- Tl₃Cd₂MnF₉ (P-3m1): r²SCAN+U minimum Mn–F interatomic distance 2.10 Å, minimum Cd–F interatomic distance 2.21 Å, minimum Tl–F interatomic distance 3.06 Å
- CaPdAlGe₂ (I-4m2): DFT (r2SCAN) dNN(Ge–Ge) 2.47 Å, minimum Al–Ge interatomic distance 2.55 Å, minimum Pd–Ge interatomic distance 2.55 Å, minimum Ca–Ge interatomic distance 3.18 Å
- Mn₄Fe₂Ga₃ (P-3m1): DFT (r2SCAN) minimum Fe–Ga interatomic distance 2.48 Å, minimum Mn–Ga interatomic distance 2.55 Å
- KTl2TiCl6 (P-1): r²SCAN+U+rVV10 minimum Ti–Cl interatomic distance 2.41 Å, minimum K–Cl interatomic distance 3.01 Å, minimum Tl–Cl interatomic distance 3.17 Å